When V(110) on an YAlO₃(001) (orthorhombic perovskite structure) substrate is calculated with r²SCAN+rVV10, the separation between the metal and substrate slabs is 1.49 Å.